Simulation summary

Within r2SCAN meta-GGA, the (10-11) face of tin niobium selenide SnNbSe2 in P6_3/mmc (terminated by half a plane of Se over Sn and, on the other side, terminated by half a plane of Se over Se and Nb) is found to have an average surface energy of the two slab faces of 0.70 J/m2 and a mean tensile surface stress averaged over in-plane directions of 0.2 N/m. Within r2SCAN meta-GGA, the (10-10) face of HfZrAu2Ga2 intermetallic in P-6m2 (terminated by 2 Ga over HfZr and, on the other side, terminated by 2 Au over HfZr) is found to have an average surface energy of the two slab faces of 1.96 J/m2 and a mean tensile surface stress averaged over in-plane directions of 3.4 N/m. Within r2SCAN meta-GGA, the (001) face of yttrium cobalt boride YCo2B2 in I4/mmm (terminated by Y over B and, on the other side, terminated by B over 2 Co) is found to have an average surface energy of the two slab faces of 2.02 J/m2 and a mean tensile surface stress averaged over in-plane directions of -0.2 N/m. Within r2SCAN meta-GGA, the (11-20) face of HfCoGa intermetallic in P-62m (terminated by Ga over 2 Hf and, on the other side, terminated by 2 Ga over 3 Co) is found to have an average surface energy of the two slab faces of 2.19 J/m2 and a mean tensile surface stress averaged over in-plane directions of 2.0 N/m. The (101) face of hafnium silicide Hf3Si in I4/mmm (terminated by Hf over Hf and Hf and, on the other side, terminated by Si over Hf) was studied in r2SCAN meta-GGA, where its average surface energy of the two slab faces equals 1.87 J/m2 and its mean tensile surface stress averaged over in-plane directions equals 2.8 N/m. Within r2SCAN meta-GGA, the (001) face of gallium aluminum nitride GaAl7N8 in Cm (terminated by GaAlN2 over Al2N2 and, on the other side, terminated by Al2N2 over Al2N2 and Al2N2) is found to have an average surface energy of the two slab faces of 2.29 J/m2, an occupied surface-state level above the bulk VBM of 0.38 eV, an energy of the lowest unoccupied surface state below the CBM of 1.08 eV and a mean tensile surface stress averaged over in-plane directions of -1.8 N/m. Within r2SCAN meta-GGA, the (10-11) face of CoSn-type RhPb (terminated by Pb over RhPb and, on the other side, terminated by 2 Rh over Pb) is found to have an average surface energy of the two slab faces of 1.11 J/m2 and a mean tensile surface stress averaged over in-plane directions of 0.9 N/m. Within r2SCAN+rVV10, the (103) face of BiSbS3 in Pnma (terminated by S (out of BiSbS) over Sb, BiS, S and S and, on the other side, terminated by S over S, S, BiSb (out of BiSbS) and BiSbS) is found to have an average surface energy of the two slab faces of 0.27 J/m2, an energy of the lowest unoccupied surface state below the CBM of 0.30 eV and a mean tensile surface stress averaged over in-plane directions of 0.2 N/m. Within r2SCAN+rVV10, the (210) surface of Mg3HgTe4 in P-43m (ending in half a plane of Mg over half a plane of Te, Mg (out of MgHg) and 2 Te and, on the other side, ending in Hg (out of MgHg) over half a plane of Te, half a plane of Mg and 2 Te) is found to have an average surface energy of the two slab faces of 0.44 J/m2, an occupied surface-state level above the bulk VBM of 0.22 eV and a mean tensile surface stress averaged over in-plane directions of 0.1 N/m. The (10-12) face of gadolinium palladium antimonide GdPdSb in P6_3mc (terminated by half a plane of Pd over Sb) was studied in r2SCAN meta-GGA, where its average surface energy of the two slab faces equals 1.04 J/m2 and its mean tensile surface stress averaged over in-plane directions equals 0.8 N/m. The (11-20) face of sodium osmium oxide Na2OsO4 in P-62m (terminated by Na3O2 over O and, on the other side, terminated by 2 Na over 2 O) was studied in r2SCAN meta-GGA, where its average surface energy of the two slab faces equals 0.51 J/m2, its energy of the lowest unoccupied surface state below the CBM equals 0.21 eV and its mean tensile surface stress averaged over in-plane directions equals 0.1 N/m. The (110) face of mercury cadmium sulfide Hg2CdS3 in Cmc2_1 (terminated by HgCdS2 over HgCdS2 and, on the other side, terminated by Hg2S2 over HgCdS2) was studied in r2SCAN+rVV10, where its average surface energy of the two slab faces equals 0.36 J/m2 and its mean tensile surface stress averaged over in-plane directions equals 0.2 N/m. The (001) face of dysprosium copper antimonide DyCuSb2 in P4/nmm (terminated by 2 Sb over Dy and, on the other side, terminated by Dy over Sb) was studied in r2SCAN meta-GGA, where its average surface energy of the two slab faces equals 0.94 J/m2 and its mean tensile surface stress averaged over in-plane directions equals -0.1 N/m. Within r2SCAN meta-GGA, the (110) face of L12 titanium trialuminide in Pm-3m (terminated by TiAl over 2 Al and, on the other side, terminated by 2 Al over TiAl) is found to have an average surface energy of the two slab faces of 1.61 J/m2 and a mean tensile surface stress averaged over in-plane directions of 2.1 N/m. The (001) surface of Zr2Cr3Mn in C2/m (ending in Zr over Mn and, on the other side, ending in 3 Cr over Zr) was studied in r2SCAN meta-GGA, where its average surface energy of the two slab faces equals 2.06 J/m2 and its mean tensile surface stress averaged over in-plane directions equals 0.1 N/m. Within r2SCAN meta-GGA, the (100) surface of MoBe12 in I4/mmm (ending in MoBe4 over Be and, on the other side, ending in Be over Be and 4 Be) is found to have an average surface energy of the two slab faces of 2.47 J/m2 and a mean tensile surface stress averaged over in-plane directions of 1.4 N/m.